Crystal, Space group, Method, Mean Bader charge on barium atoms [e], Mean Bader charge on magnesium atoms [e], Mean Bader charge on zinc atoms [e], Mean Bader charge on gallium atoms [e]
BaMgZnGa intermetallic, R3m, DFT (r2SCAN), 1.19, 1.38, -1.12, -1.46